{"compound": "monoclinic NiPdTi2Si4", "space_group": "Pm, #6", "method": "DFT-r2SCAN", "shortest Si nearest-neighbour distance [Å]": 2.399, "maximum distance from Si to its first-shell neighbors [Å]": 2.846}
{"compound": "Ni4SiGe3", "space_group": "Pm", "method": "DFT-r2SCAN", "shortest Si nearest-neighbour distance [Å]": 2.259, "maximum distance from Si to its first-shell neighbors [Å]": 2.425}
{"compound": "monoclinic Mo2TiSi3Ge3", "space_group": "C2, #5", "method": "DFT-r2SCAN", "shortest Si nearest-neighbour distance [Å]": 2.554, "maximum distance from Si to its first-shell neighbors [Å]": 2.828}
{"compound": "monoclinic ordered Si2.5Sn1.5C", "space_group": "Cm, #8", "system": "+2% strain along [010], no Poisson relaxation", "method": "DFT-r2SCAN", "remark": "doubtful: the k-mesh, or the interpolation on it, may be too coarse", "shortest Si nearest-neighbour distance [Å]": 1.798, "maximum distance from Si to its first-shell neighbors [Å]": 2.806}
{"compound": "monoclinic Si2CGe", "space_group": "Cm, #8", "method": "DFT-r2SCAN", "shortest Si nearest-neighbour distance [Å]": 1.873, "maximum distance from Si to its first-shell neighbors [Å]": 2.324}